- tetragonal Ba2O9Zr5 in No. 123: DFT-r2SCAN equilibrium crystal shape (ECS) elongation 1.05, Wulff shape flatness 1, relative area of the most exposed facet family in the Wulff construction 32 %, Wulff-averaged surface energy 1.18 J m⁻², formation energy of a 5 nm nanoparticle -3.075 eV atom⁻¹, Wulff crystal sphericity 0.89
- orthorhombic InSZr3 in No. 63: r²SCAN+rVV10 equilibrium crystal shape (ECS) elongation 1.13, Wulff shape flatness 1.027, relative area of the most exposed facet family in the Wulff construction 44 %, Wulff-averaged surface energy 1.61 J m⁻², formation energy of a 5 nm nanoparticle -0.711 eV atom⁻¹, Wulff crystal sphericity 0.93
- D019 Co3Pt in No. 194: DFT-r2SCAN equilibrium crystal shape (ECS) elongation 1.02, Wulff shape flatness 1, relative area of the most exposed facet family in the Wulff construction 40 %, Wulff-averaged surface energy 2.23 J m⁻², formation energy of a 5 nm nanoparticle 0.093 eV atom⁻¹, Wulff crystal sphericity 0.95
- BaCu2Te2 in Pnma: r²SCAN+rVV10 equilibrium crystal shape (ECS) elongation 1.09, Wulff shape flatness 1.01, Wulff-averaged surface energy 0.60 J m⁻², formation energy of a 5 nm nanoparticle -0.750 eV atom⁻¹, Wulff crystal sphericity 0.96